According to r2SCAN with half a core hole, an O atom (of a hydroxyl; neighbours Ga at 1.93 Å (which has 5 O), Ga at 1.93 Å (4 O); H at 0.970 Å; 0.97 Å from the defect) at interstitial H (charge +1; as a hydroxyl; nearest metals Ga at 2.5 Å, Ga at 2.5 Å, Zn at 2.9 Å, In at 3.0 Å and In at 4.0 Å) in amorphous In-Ga-Zn oxide (In:Ga:Zn = 1:2:1) (remark: such values missed their lab check; a learned potential made the glass; includes a lasting rearrangement of the glass) has a shift in the O K-edge absorption threshold with respect to the same atom without the defect of 2.38 eV and a change in oxygen K-edge X-ray absorption centroid energy from that of the same atom without the defect of 1.35 eV.
At the LAK with a full core hole on r2SCAN geometries level, an O atom (of a hydroxyl; neighbours In at 2.24 Å (which has 6 O), In at 2.25 Å (6 O), In at 2.25 Å (5 O); H at 0.977 Å; 0.98 Å from the defect) at interstitial H (charge +1; as a hydroxyl; nearest metals In at 2.8 Å, In at 2.8 Å, Ga at 2.8 Å, In at 2.9 Å and Ga at 2.9 Å) in amorphous InGaZnO4 of low density (4.75 g/cm³) (remark: such values missed their lab check; a learned potential made the glass) shows a shift in the O K-edge absorption threshold with respect to the same atom without the defect of 2.52 eV and a change in oxygen K-edge X-ray absorption centroid energy from that of the same atom without the defect of 1.01 eV.
At the LAK with a full core hole on r2SCAN geometries level, an O atom (of a hydroxyl; neighbours Ga at 1.86 Å (which has 4 O), Ga at 1.88 Å (5 O); H at 0.994 Å; 0.99 Å from the defect) at interstitial H (charge +1; as a hydroxyl; nearest metals Ga at 2.5 Å, Ga at 2.6 Å, Ga at 2.8 Å, Ga at 2.9 Å and In at 3.1 Å) in amorphous In-Ga mixed oxide with a molar In-to-Ga ratio of 1:2 (remark: such values missed their lab check; a learned potential made the glass; includes a lasting rearrangement of the glass) shows a shift in the O K-edge absorption threshold with respect to the same atom without the defect of 1.78 eV and a change in oxygen K-edge X-ray absorption centroid energy from that of the same atom without the defect of 1.42 eV.
According to r2SCAN with a full core hole, an O atom (of a hydroxyl; neighbours Ga at 2.02 Å (which has 5 O), In at 2.17 Å (6 O), In at 2.21 Å (6 O); H at 0.994 Å; 0.99 Å from the defect) at interstitial H (charge +1; as a hydroxyl; nearest metals Ga at 2.4 Å, Ga at 2.6 Å, Ga at 2.6 Å, In at 2.6 Å and In at 2.9 Å) in amorphous In-Ga-Zn oxide (In:Ga:Zn = 3:2:1) (remark: such values missed their lab check; a learned potential made the glass) has a shift in the O K-edge absorption threshold with respect to the same atom without the defect of 2.15 eV and a change in oxygen K-edge X-ray absorption centroid energy from that of the same atom without the defect of 1.28 eV.
According to r2SCAN with a full core hole, an O atom (neighbours Zn at 1.95 Å (which has 4 O), Zn at 1.99 Å (4 O), In at 2.14 Å (5 O), In at 2.52 Å (6 O); 3.9 Å from the defect) at an O vacancy (charge +2; the missing O was bonded to 4 In; nearest metals In at 2.3 Å, In at 2.4 Å, In at 2.5 Å, In at 2.8 Å and Zn at 3.4 Å) in amorphous In-Zn oxide (In:Zn = 2:1) (remark: such values missed their lab check; a learned potential made the glass) has a shift in the O K-edge absorption threshold with respect to the same atom without the defect of 0.08 eV and a change in oxygen K-edge X-ray absorption centroid energy from that of the same atom without the defect of 0.00 eV.
According to r2SCAN with a full core hole, an O atom (neighbours Ga at 2.04 Å (which has 5 O), Zn at 2.06 Å (4 O), In at 2.11 Å (4 O), In at 2.26 Å (6 O); 2.77 Å from the defect) at an O vacancy (charge +2; the missing O was bonded to 1 In, 1 Ga and 1 Zn; nearest metals In at 2.3 Å, Zn at 2.7 Å, Zn at 2.7 Å, Ga at 3.2 Å and Ga at 3.4 Å) in amorphous In-Ga-Zn oxide (In:Ga:Zn = 4:2:3) (remark: such values missed their lab check; a learned potential made the glass; includes a lasting rearrangement of the glass) has a shift in the O K-edge absorption threshold with respect to the same atom without the defect of -1.20 eV and a change in oxygen K-edge X-ray absorption centroid energy from that of the same atom without the defect of -0.21 eV.
According to r2SCAN with a full core hole, an O atom (neighbours Ga at 1.84 Å (which has 4 O), Zn at 1.99 Å (4 O), In at 2.11 Å (6 O); 2.58 Å from the defect) at an O vacancy (charge 0; the missing O was bonded to 2 Ga and 1 Zn; nearest metals Ga at 1.5 Å, Ga at 1.6 Å, Zn at 2.2 Å, Zn at 3.6 Å and Zn at 3.6 Å) in amorphous In-Ga-Zn-O (In:Ga:Zn = 1:4:1) (remark: such values missed their lab check; a learned potential made the glass) has a shift in the O K-edge absorption threshold with respect to the same atom without the defect of 0.11 eV and a change in oxygen K-edge X-ray absorption centroid energy from that of the same atom without the defect of -0.16 eV.
At the LAK with a full core hole on r2SCAN geometries level, an O atom (of a hydroxyl; neighbours Ga at 1.96 Å (which has 5 O), In at 2.13 Å (6 O); H at 0.989 Å; 0.99 Å from the defect) at interstitial H (charge +1; as a hydroxyl; nearest metals Ga at 2.5 Å, Ga at 2.6 Å, In at 2.7 Å, Ga at 3.2 Å and Ga at 3.4 Å) in amorphous In-Ga oxide (In:Ga = 1:5) (remark: such values missed their lab check; a learned potential made the glass; includes a lasting rearrangement of the glass) shows a shift in the O K-edge absorption threshold with respect to the same atom without the defect of 1.20 eV and a change in oxygen K-edge X-ray absorption centroid energy from that of the same atom without the defect of 0.93 eV.
According to r2SCAN with half a core hole, an O atom (neighbours Ga at 1.97 Å (which has 4 O), Ga at 2.10 Å (5 O), In at 2.12 Å (6 O), In at 2.23 Å (7 O); 1.89 Å from the defect) at an O vacancy (charge +2; the missing O was bonded to 2 In and 1 Ga; nearest metals Ga at 2.0 Å, In at 2.3 Å, In at 2.5 Å, Ga at 2.7 Å and In at 3.0 Å) in amorphous In-Ga oxide (In:Ga = 2:1) (remark: such values missed their lab check; a learned potential made the glass) has a shift in the O K-edge absorption threshold with respect to the same atom without the defect of 0.64 eV and a change in oxygen K-edge X-ray absorption centroid energy from that of the same atom without the defect of -0.83 eV.
According to r2SCAN with a full core hole, an O atom (neighbours Ga at 1.90 Å (which has 4 O), In at 2.09 Å (5 O), In at 2.22 Å (6 O), In at 2.43 Å (6 O); 2.0 Å from the defect) at an O vacancy (charge +2; the missing O was bonded to 2 In and 1 Ga; nearest metals Ga at 1.7 Å, In at 2.1 Å, In at 2.3 Å, In at 3.2 Å and Ga at 3.3 Å) in amorphous In-Ga-Zn-O (In:Ga:Zn = 3:1:1) (remark: such values missed their lab check; a learned potential made the glass) has a shift in the O K-edge absorption threshold with respect to the same atom without the defect of 0.69 eV and a change in oxygen K-edge X-ray absorption centroid energy from that of the same atom without the defect of 0.02 eV.
According to r2SCAN with half a core hole, an O atom (of a hydroxyl; neighbours Ga at 1.96 Å (which has 5 O), Zn at 2.00 Å (4 O); H at 0.976 Å; 0.98 Å from the defect) at interstitial H (charge +1; as a hydroxyl; nearest metals Ga at 2.4 Å, Zn at 2.6 Å, Zn at 2.6 Å, Ga at 2.8 Å and Zn at 3.1 Å) in amorphous In-Ga-Zn-O (In:Ga:Zn = 1:3:6) (remark: such values missed their lab check; a learned potential made the glass) has a shift in the O K-edge absorption threshold with respect to the same atom without the defect of 2.22 eV and a change in oxygen K-edge X-ray absorption centroid energy from that of the same atom without the defect of 1.60 eV.
According to r2SCAN with a full core hole, an O atom (neighbours Zn at 1.82 Å (which has 3 O), Zn at 1.98 Å (4 O), Zn at 2.03 Å (4 O), Zn at 2.03 Å (4 O); 3.03 Å from the defect) at an O vacancy (charge +2; the missing O was bonded to 5 Zn; nearest metals Zn at 2.3 Å, Zn at 2.3 Å, Zn at 2.4 Å, Zn at 2.6 Å and Zn at 2.7 Å) in amorphous Ga-Zn oxide (Ga:Zn = 1:5) (remark: such values missed their lab check; a learned potential made the glass; includes a lasting rearrangement of the glass) has a shift in the O K-edge absorption threshold with respect to the same atom without the defect of 0.08 eV and a change in oxygen K-edge X-ray absorption centroid energy from that of the same atom without the defect of 0.31 eV.
At the r2SCAN with a full core hole level, an O atom (neighbours Ga at 1.87 Å (which has 4 O), Ga at 1.96 Å (5 O), Ga at 2.00 Å (4 O), Ga at 2.25 Å (5 O); 2.92 Å from the defect) at an O vacancy (charge +2; the missing O was bonded to 3 Ga; nearest metals Ga at 2.3 Å, Ga at 2.3 Å, Ga at 2.9 Å, Ga at 3.0 Å and Zn at 3.3 Å) in amorphous Ga-Zn mixed oxide with a molar Ga-to-Zn ratio of 5:1 (remark: such values missed their lab check; a learned potential made the glass; includes a lasting rearrangement of the glass) shows a shift in the O K-edge absorption threshold with respect to the same atom without the defect of -0.74 eV and a change in oxygen K-edge X-ray absorption centroid energy from that of the same atom without the defect of 0.06 eV.
According to r2SCAN with a full core hole, the O atom (of those within 4 Å) whose 1s level changes most at an O vacancy (charge +2) in amorphous In-Ga-Zn-O (In:Ga:Zn = 2:1:3) (remark: such values missed their lab check; a learned potential made the glass; some sites include a lasting rearrangement of the glass) has an avg. O K-edge XAS ΔE_onset (3 sites bonded to 3 In + 1 Zn, ref. same atom without defect) of -0.25 eV, an O K-edge XANES onset-energy shift relative to the defect-free host at the same atom, averaged over the 5 sites coordinated by 1 In, 1 Ga and 2 Zn of -0.20 eV, an avg. O K-edge XAS ΔE_onset (7 sites bonded to 1 In + 3 Zn, ref. same atom without defect) of -0.18 eV, a ⟨ΔE_centroid⟩ (O K-edge XAS, same atom with defect minus without, mean over 30 sites) of -0.06 eV, a defect-induced shift of the O K-edge XAS centroid for the same atom (lowest of 30 sites) of -0.59 eV and an O K-edge XAS center-of-mass shift relative to the same atom with no defect (top of the range over 30 sites) of 0.62 eV.